Simulation summary

* (1 0 0)-oriented TaCo5 surface (Cmmm), 3.6 Å thick layer: DFT-HSE06 magnetic moment per atom 1.4 μB per atom